Calculated properties

Mo1 Ni1 Pt3 Si7 (Pmm2, no. 25) was studied in vdW-DF2 (remark: doubtful: it includes the strain energy of another functional's geometry), where its heat of formation equals 0.03 eV per atom.
Within r²SCAN, Cu1 In2 Ni2 (P3m1, no. 156) is found to have a heat of formation of -0.07 eV per atom.
B1 C1 Ge2 Nb4 (P312, no. 149) was studied in LDA (remark: doubtful: it includes the strain energy of another functional's geometry), where its heat of formation equals -0.61 eV per atom.
Al1 Ca2 O6 Ta1 (Fm-3m, no. 225) was studied in RPA@r2SCAN, where its heat of formation equals -3.32 eV per atom.